DFT results

crystal & case & method & remark & reaction energy (each species adsorbed separately) [eV] \\
\hline
PF$_{3}$* → PF$_{2}$* + F* on Mo(110) & - & RPBE//rev-vdW-DF2 & not checked against measurements & -0.94 \\
the reaction tmm* → CH2C(CH)CH2* + H* on Ru(0001) & tmm: trimethylenemethane & rev-vdW-DF2 & not checked against measurements & 0.20 \\